formula  symmetry  system  method  remark  result  measured
Ba3Mg6Pt3Ag2Au  Fmm2  -  MACE-MPA-0 (machine-learned potential)  -  formation energy from the elements -0.56 eV atom⁻¹  -
Au8AgZn6  R-3  (0001) surface plane, 10.6 Å film  HSE06  -  calculated band-gap energy 0.00 eV  -
BiTeS  C2/m  (010) surface plane, 8.5 Å film  PBEsol+D3  -  calculated band-gap energy 0.00 eV  -
Mg4ZnGa  -  (110)-oriented slab, about 12 Å thick, with Si for the outermost Ga  PBEsol  -  average nearest-neighbour interatomic distance 2.805 angstrom; out-of-plane distance between the outermost atoms 9.265 angstrom; nearest-neighbour separation between a substitutional atom and the host film 2.781 angstrom  -
ZnSe  R3m  (11-20) surface, 8.0 Å film  HSEsol  -  EA 3.50 eV  ZnSe (cubic, F-43m): electron affinity = 4.09 eV
SrAgCrTe3  P21/m  (010) surface plane, 8.4 Å film  PBEsol  -  specific surface energy 0.59 J m⁻²  -
NaMnBi  P4/nmm  Sn substitutional on Bi (SnBi), 1 in 8  PBEsol  doubtful  total magnetic moment per cell 0.118 μB; largest local spin magnetic moment μ_spin 3.803 μB  -
Sn3PtS4Se4  Pm  Bi substituting for Sn (next to 3 S and 3 Se), 1 in 6  BEEF-vdW  -  substitution energy E_sub 1.16 eV  -